Computed values

crystal; functional; result
aluminum arsenide/In0.0625Al0.9375As0.5P0.5, (001) orientation, at the in-plane lattice constant of GaAs; HSE06+SOC; "ΔEc (In0.0625Al0.9375As0.5P0.5 relative to AlAs) -0.164 eV; ΔEv (AlAs relative to In0.0625Al0.9375As0.5P0.5) 0.153 eV; calculated energy gap of AlAs 1.971 eV; calculated energy gap of In0.0625Al0.9375As0.5P0.5 1.961 eV"
Fddd RuGa2(111) on R-3m NaHF2(01-12); r²SCAN+rVV10; "work of separation (WoS) 0.32 J m⁻²; shortest distance across the interface 2.55 Å; interface dipole potential step ΔV 0.81 eV"
ScAlN2(010) [Pmc21] [wurtzite (10-10)] with a lanthanum oxide (0001) [P-3m1] overlayer; r²SCAN+rVV10 with HSE06 band edges; "ΔEv (La2O3 relative to ScAlN2) -1.63 eV; ΔEc (La2O3 relative to ScAlN2) -0.56 eV"
Co(0001) on HfO2(101) (tetragonal zirconia structure); r²SCAN+rVV10 with HSE06 band edges; Schottky barrier height for electrons 2.65 eV